Calculated properties

Crystal & Symmetry & Case & Method & Remark & E$_f$ [eV] \\
\hline
trigonal In$_5$GaN$_5$Sb & #156 & neutral missing nitrogen atom (VN) (site 2 of 5), 36-atom cell, from the pure elements & PET-MAD-S 1.6 (machine-learned potential) & - & 1.44 \\
D019 Co3Pt & P63/mmc & neutral Pt vacancy, 24-atom cell, Pt-rich & HSE06 & doubtful: it includes the strain energy of another functional's geometry & 0.79 \\
rhombohedral Ag$_2$TcI$_6$ & #148 & neutral lithium interstitial defect ($\mathrm{Li_{i}}$), 36-atom cell, from the pure elements & r²SCAN+rVV10 & - & -2.10 \\
orthorhombic Sc$_5$AsSe$_4$ & #71 & neutral selenium antisite on the scandium site (SeSc) (site 2 of 3), 30-atom cell, from the pure elements & r2SCAN & - & 2.04 \\
Nb6MnRh & Pm-3 & neutral Rh vacancy, 32-atom cell, from the pure elements & LDA & doubtful: it includes the strain energy of another functional's geometry & 4.84 \\
monoclinic Hf$_2$Ta$_3$Ge$_4$ & #14 & neutral tantalum antisite on the germanium site (TaGe) (next to 1 Ge, 3 Hf and 5 Ta), 36-atom cell, from the pure elements & PBEsol & - & 3.40 \\
tetragonal InGa$_5$Al$_2$N$_8$ & #115 & neutral aluminum self-interstitial ($\mathrm{Al_{i}}$), 32-atom cell, from the pure elements & PBEsol & - & 5.59 \\
monoclinic YPt$_3$P & #6 & neutral missing platinum atom (VPt) (9-fold site), 30-atom cell, from the pure elements & r2SCAN & - & 1.79 \\
tetragonal Au$_2$AgAl & #123 & neutral aluminum antisite on the gold site (AlAu), 32-atom cell, from the pure elements & PET-OMat-S (machine-learned potential) & - & 0.28 \\
In5Ga3Se8 & Pm & neutral Ga vacancy (site 1 of 3), 32-atom cell, from the pure elements & r²SCAN+D3(BJ)-ATM & doubtful: it includes the strain energy of another functional's geometry & 2.50 \\
monoclinic SrAuBiSe$_3$ & #11 & neutral missing selenium atom (VSe) (next to 2 Bi, 2 Se and 3 Sr), 24-atom cell, from the pure elements & rev-vdW-DF2 & doubtful: it includes the strain energy of another functional's geometry & 1.94 \\
monoclinic Mg$_3$Cd$_5$S$_6$Se$_2$ & #8 & neutral lithium interstitial defect ($\mathrm{Li_{i}}$), 32-atom cell, from the pure elements & r2SCAN & - & 0.52 \\
trigonal Mo$_2$V$_2$S$_7$Se & #156 & neutral missing molybdenum atom ($\mathrm{Va_{Mo}}$) (site 2 of 2), 36-atom cell, from the pure elements & rVV10 & - & 5.61 \\
Cd4Hg2Se5Te & Cm & neutral Cd vacancy (site 4 of 4), 36-atom cell, from the pure elements & PBEsol & doubtful & 2.67 \\
tetragonal CsMg$_4$As$_3$ & #123 & neutral cesium self-interstitial ($\mathrm{Cs_{i}}$), 32-atom cell, from the pure elements & HSE06 & doubtful: it includes the strain energy of another functional's geometry & 2.67 \\
triclinic Si$_7$Ge$_2$Sn$_5$ & #1 & neutral missing tin atom (VSn) (site 1 of 5), 42-atom cell, from the pure elements & PBEsol & doubtful & 1.45 \\
monoclinic Ga$_4$Al$_4$N$_7$P & #8 & neutral missing nitrogen atom (VN) (site 7 of 7), 32-atom cell, from the pure elements & r²SCAN+D3(BJ) & - & 5.65 \\
orthorhombic W$_2$S$_3$Se & #44 & neutral oxygen interstitial defect ($\mathrm{O_{i}}$), 24-atom cell, from the pure elements & rMS-RPBEl & doubtful: it includes the strain energy of another functional's geometry & 0.36 \\
orthorhombic Si$_8$C$_7$Ge & #25 & neutral missing silicon atom (VSi) (site 3 of 6), 64-atom cell, from the pure elements & PET-OMAD-S (machine-learned potential) & - & 5.84 \\
cubic Co$_3$Si & #221 & neutral missing cobalt atom (VCo), 32-atom cell, Co-rich & HSE06 & doubtful: it includes the strain energy of another functional's geometry & 1.55 \\
monoclinic Ga$_5$AlAs$_5$Sb & #6 & neutral fluorine interstitial defect ($\mathrm{F_{i}}$), 24-atom cell, from the pure elements & rSCAN & doubtful: it includes the strain energy of another functional's geometry & -2.58 \\
Cd7S5Se2 & I-4m2 & neutral Cd vacancy (site 1 of 4), 28-atom cell, from the pure elements & GAM & doubtful: it includes the strain energy of another functional's geometry & 3.40 \\
triclinic Zr$_3$Ta$_2$WC$_6$ & #1 & neutral carbon self-interstitial ($\mathrm{C_{i}}$), 36-atom cell, from the pure elements & r2SCAN & doubtful: it includes the strain energy of another functional's geometry & 4.99 \\
tetragonal MnRu$_2$As & #123 & neutral arsenic antisite on the manganese site (AsMn), 32-atom cell, from the pure elements & r2SCAN & - & 0.94 \\
α-CaB$_2$H$_8$ & #70 & neutral calcium self-interstitial ($\mathrm{Ca_{i}}$), 44-atom cell, from the pure elements & vdW-DF-cx & doubtful: it includes the strain energy of another functional's geometry & 0.89 \\
monoclinic In$_3$AlSb$_4$ & #5 & neutral missing antimony atom (VSb) (next to 1 Al and 3 In), 48-atom cell, from the pure elements & r2SCAN & doubtful & 2.73 \\
Mg2Y2Cu & C2/c & neutral Mg vacancy, 30-atom cell, from the pure elements & LDA & doubtful: it includes the strain energy of another functional's geometry & 1.57 \\
tetragonal YCu$_6$Ge$_2$ & #123 & neutral boron interstitial defect ($\mathrm{B_{i}}$), 36-atom cell, from the pure elements & HSE06 & doubtful: it includes the strain energy of another functional's geometry & 1.94 \\
monoclinic lanthanum diselenide (LaSe$_2$) & #12 & neutral fluorine interstitial defect ($\mathrm{F_{i}}$), 24-atom cell, Se-rich & HSE06 & doubtful: it includes the strain energy of another functional's geometry & -1.87 \\
tetragonal TiV$_2$Co$_9$ & #123 & neutral missing cobalt atom ($\mathrm{Va_{Co}}$) (site 1 of 4), 48-atom cell, from the pure elements & r2SCAN & - & 2.05 \\
orthorhombic indium niobate (InNbO$_4$) & #30 & neutral niobium self-interstitial ($\mathrm{Nb_{i}}$), 24-atom cell, from the pure elements & LDA & doubtful: it includes the strain energy of another functional's geometry & 1.82 \\
tetragonal Sr$_2$MgCu$_3$As$_4$ & #115 & neutral missing copper atom (VCu) (5-fold site), 40-atom cell, from the pure elements & r2SCAN & - & 0.38 \\